Computed values

Q: What does SevenNet-l3i5 (machine-learned potential) give for GeSi$_3$ (11$\bar{2}$0) (R3m) (H-passivated thin film, t = 3.9 Å)?
A: The surface energy referenced to the bulk and molecular H$_2$ is 0.171 J m⁻².

Task: estimate the PBEsol result for AlNiHf (P$\bar{6}$2m).
Answer: formation enthalpy -0.66 eV/atom

Q: What does LDA give for vanadium-site Ti ($\mathrm{Ti_{V}}$) in Cu3Au-type Pt$_3$V (with 12.5% titanium)?
A: The D(E) averaged from about 0.4 eV below to about 0.4 eV above E$_F$ is 1.027 states/eV per atom, the spin polarisation near the Fermi level is 58.81 %, the net spin magnetisation per cell is 8.802 μB and the highest spin moment of any atom is 1.314 μB.

Task: estimate the PET-OMAD-S (machine-learned potential) result for Ti$_3$HfN$_2$ (Amm2) (remark: without LO-TO splitting).
Answer: highest-frequency Γ mode without LO–TO splitting 620 cm-1

Q: What does PBE give for LaCa$_3$ (Pm$\bar{3}$m) (remark: doubtful)?
A: The D(E) averaged from about 0.4 eV below to about 0.4 eV above E$_F$ is 1.782 states/eV per atom.

Q: What does PBE give for AlGaSbAs (Pm) (remark: doubtful: it includes the strain energy of another functional's geometry)?
A: The mixing enthalpy with respect to R3m GaAlSb$_2$ and R3m GaAlAs$_2$ is 30.45 meV atom⁻¹.

Task: estimate the PBE result for Sc-site Al ($\mathrm{Al_{Sc}}$) in InSc$_4$N$_5$ (I4/m) (sublattice concentration 1/12).
Answer: substitutional energy 2.18 eV

In the lab, TiS2 (P-3m1) shows a = 3.4, c = 5.69 Å (CdI2 type) and a density of 3.22 g/cm³ (293 K).
Q: What does PBE+D3(BJ) give for TiS$_2$ (P$\bar{3}$m1)?
A: The a-axis lattice constant is 3.360 Å, the unit cell dimension c is 5.501 Å, the ρ is 3.457 g cm⁻³, the nearest-neighbor distance averaged over all atoms is 2.410 Å and the mean layer spacing is 5.501 Å.

Q: What does SevenNet-l3i5 (machine-learned potential) give for a neutral O vacancy (1-fold site) in Ga3PO7 (R3m) (33-atom cell, from the pure elements)?
A: The formation enthalpy is 4.79 eV.

Task: estimate the PBE result for PtNiGe (Pmmn).
Answer: D(E) averaged from about 0.2 eV below to about 0.2 eV above E$_F$ 0.505 states/eV per atom

In the lab, undoped PbI2 (P-3m1) shows a band gap of 2.3 eV.
Task: estimate the PBE result for a neutral Pb vacancy in 2H-PbI2 (P-3m1) (under -3% of biaxial strain in the (0001) plane, 27-atom cell).
Answer: calculated largest E$_g$ near the Fermi energy 2.354 eV and calculated HOMO-LUMO gap 0.000 eV

Q: What does rigid-ion Morse (force field) give for BaSr2Ti3O9 (P-3m1)?
A: The θ$_D$ from the mean sound velocity is 593.7 K.

Q: What does MACE-MPA-0 (machine-learned potential) give for wurtzite SnC?
A: The volume per atom is 16.3 Å³/atom.

Task: estimate the PET-OMAD-S (machine-learned potential) result for a neutral Hf-on-Zr antisite in HfZrN2 (R-3m) (28-atom cell, from the pure elements).
Answer: formation enthalpy 0.11 eV

Q: What does PET-MAD-S 1.6 (machine-learned potential) give for a neutral C-on-Si antisite ($\mathrm{C_{Si}}$) (next to 4 Ge) in Si$_4$CGe$_3$ (Amm2) (supercell size: 32 atoms, reference: pure elements)?
A: The formation enthalpy is 1.22 eV.

Task: estimate the PBE result for PdPtSi$_2$ (100) (Pmn2$_1$) (3.5 Å slab).
Answer: D(E) averaged from about 0.2 eV below to about 0.2 eV above E$_F$ 0.627 states/eV per atom